DFT results

r²SCAN gives EuZn2As2 (P-3m1, trigonal) a K0 of 63 GPa.
r2SCAN+rVV10 predicts that hexagonal Bi2Ge2Te5 (P-3m1) has a calculated band-gap energy of 0.75 eV.
r2SCAN+U predicts that NiVF8 (C2/m, monoclinic) has a magnetic moment per atom of 0.00 Bohr magnetons per atom.
r²SCAN predicts that YTh2SiN5 (P-4c2, tetragonal) has a formation energy from the elements of -1.76 eV atom⁻¹.
r2SCAN with independent particles and HSE06's gap, at long wavelengths gives Rb2Al2H3 (C2/m, monoclinic) (gap: HSE06, wavelength: 589, thickness: 500) a long-wavelength refractive index (IPA) of 2.44 and a long-wavelength birefringence in the independent-particle approximation of 0.927.
r²SCAN gives Lu2TaO4(AsO4) (I-4, tetragonal) a volumetric mass density of 8.71 g cm⁻³.
GGA-PBEsol predicts that Li2Y3CuGe3 (Amm2, orthorhombic) has an average volume per atom of 19.1 Å³/atom.
GGA-PBE gives Cs2ReBr6 (Fm-3m, cubic) an average volume per atom of 37.9 Å³/atom.
r2SCAN+U gives NbVF6 (R-3, rhombohedral) a formation energy from the elements of -3.07 eV atom⁻¹.
r²SCAN gives Ca2(BH4)3Cl (C222_1, orthorhombic) a magnetic moment per atom of 0.00 Bohr magnetons per atom.
r2SCAN+rVV10 gives CaGe(OH)6 (R3) a volumetric mass density of 2.97 g cm⁻³, an energy above the convex hull of competing phases of 13 meV/atom and a cohesion energy of 4.27 eV atom⁻¹.
HSE06 predicts that Lu2HfO4F2 (P-3m1) has a calculated smallest valence-to-conduction band separation at the same k-point of 6.40 eV, a volumetric mass density of 9.75 g cm⁻³ and an energy above the convex hull of competing phases of 65 meV/atom.
r²SCAN predicts that the (100) Ti3Pt surface (Pm-3m, cubic) has a specific surface energy of 2.20 J m⁻².
evGW0 gives CaC2 (P3121) a calculated band-gap energy of 4.98 eV.
r2SCAN+U predicts that K2NiPdF6 (P4/mmm, tetragonal) has a formation energy from the elements of -2.39 eV atom⁻¹.
the learned potential PET-OMATPES, at its own relaxed structure and not DFT's gives NiZr3S4Cl2 (P31m, trigonal) a MLIP-relaxed volume of 20.44 Å³/atom, a MLIP formation energy of the MLIP-relaxed structure of -1.663 eV atom⁻¹ and a ML-predicted energy above hull at the ML-relaxed geometry of 61 meV/atom.
r²SCAN predicts that Li2MnTl (Fm-3m) has a magnetic moment per atom of 1.05 Bohr magnetons per atom.
HSE06 predicts that Ca4P2Te (C2/m, monoclinic) has a magnetic moment per atom of 0.00 Bohr magnetons per atom.
r²SCAN gives KCdScTe3 (Cmcm, orthorhombic) a volumetric mass density of 4.85 g cm⁻³, an energy above the convex hull of competing phases of 45 meV/atom and a cohesion energy of 3.26 eV atom⁻¹.
r²SCAN gives ThCr2Si2-type BaRh2As2 (I4/mmm, tetragonal) a formation energy from the elements of -0.94 eV atom⁻¹.
GGA-PBE gives Na3YCl6 (sodium yttrium chloride) (R-3, rhombohedral) a modulus of rigidity (G) of 8.1 GPa and a tensile modulus of 21 GPa.
r²SCAN predicts that Mn3N4 (Fd-3m, cubic) has a volumetric mass density of 5.33 g cm⁻³, a cohesion energy of 4.47 eV atom⁻¹ and an electronic density of states at the Fermi level N(EF) of 0.296 per eV per atom.
r²SCAN gives Li2Ni4TiO8 (P-1, triclinic) a volumetric mass density of 5.07 g cm⁻³, an energy above the convex hull of competing phases of 35 meV/atom and a cohesion energy of 5.08 eV atom⁻¹.
r²SCAN gives La2HgGe2 (P4/mbm, tetragonal) a volumetric mass density of 7.85 g cm⁻³, a cohesion energy of 4.03 eV atom⁻¹ and an electronic density of states at the Fermi level N(EF) of 0.509 per eV per atom.